With HSE06-D3(BJ)//r²SCAN+rVV10, we obtain for the reaction Ga* + HfCl4(g) → [1 Hf in Ga's place, with 1 Cl adsorbed]* + GaCl3(g) at a top Ga atom (originally bonded to 3 O) on β-Ga2O3 (010), clean surface (surface unit cell of 1.37 nm²) (remark: not checked against measurements; the surface is metastable, as it has a lower form) a reaction energy for the conversion step of -2.39 eV.
With RPBE on r²SCAN geometries, we obtain for Li on Ta's site in amorphous Ta50Si20N30 (mean over sites) (remark: not checked against measurements; a learned potential made the glass) an E_sub (vs. bulk Li and bulk Ta) of 0.44 eV.
With RPBE//rev-vdW-DF2, we obtain for the reaction TiBr(a) → Ti(a) + Br(a) on TiN(100) with a mixed N/Ti termination (remark: this method puts whole depositions too far uphill) a reaction energy at infinite separation of the adsorbed species of 1.06 eV.
Calculations on a Zn atom (bonded to 5 O; to 4 O without the defect; 2.69 Å from the defect) at interstitial H (charge -1; as a hydroxyl; nearest metals Zn at 2.5 Å, In at 2.7 Å, Zn at 2.7 Å, Ga at 3.0 Å and Zn at 3.2 Å) in low-density amorphous structure of InGaZnO4 at 5.24 grams per cubic centimetre with r2SCAN (remark: not checked against measurements; a learned potential made the glass; metals trap two of the electrons, and in HSE06 such forms are almost never as stable as charge +1; includes a lasting rearrangement of the glass; without the cell's charged background, about 0.2 eV higher per unit of positive charge; with the core hole its sign may differ) yield a Zn 1s BE shift (initial state only) vs. mean Zn BE of the defect-free film of 0.07 eV and an initial-state contribution to the Zn 1s binding energy shift, referenced to the same atom with no defect present of -0.45 eV.
With HSE06 ΔSCF, we obtain for an added As atom (bonded to 1 O at 1.83 Å and 2 Si at 2.38 to 2.39 Å; 0.5 Å into the Si from the Si/SiO2 interface at the channel's upper face) at a Si dangling bond (backed by two Si and one O) with As in place of the Si (charge 0; 0.5 Å into the Si from the Si/SiO2 interface at the channel's upper face) in a stack of film of HfO2 on SiO2-covered Si(001) (remark: atoms' shifts narrowly missed their lab check; one small model of the interface) a difference of the As 3d binding energy from that of gaseous AsH3 (the solid's counted from the valence band maximum of Si, and the gas's from the vacuum level) of -7.34 eV.
With r2SCAN, we obtain for a Nb substitutional on Si in beta-N4Si3 (M_tot = 0 μ_B at q = -3, M_tot = 1 μ_B at q = -4, metastable state at q = -3) (remark: one charge is never the lowest (negative U); an unsure charge correction; such barriers missed their lab check, and real ones can be far lower) a classical thermal barrier for electron capture from the 1D configuration-coordinate model, starting charge state -3 of 0.00 eV and a Marcus barrier for conduction-band electron capture by the -3 charge state of 0.00 eV.
With PBEsol + Landauer transport, we obtain for the Σ13 (320)[001] symmetric tilt grain boundary in fluorite NiSi2 (remark: the same calculation in r2SCAN missed its lab check on pure metals' clean boundaries) an areal resistance of 3.14 fΩ m², a ⟨R⟩, average electron reflection probability of 64.3 % and a ballistic Landauer conductance per unit area of 0.2050 ×10¹⁵ S/m².
Calculations on the reaction IrCp(CO)2* + H* → Ir(CO)2* + CpH* on Si-terminated IrSi(011) (axes b < a < c) with optB88-vdW//rev-vdW-DF2 (remark: this method puts whole depositions too far uphill) yield a reaction energy at infinite separation of the adsorbed species of -1.51 eV.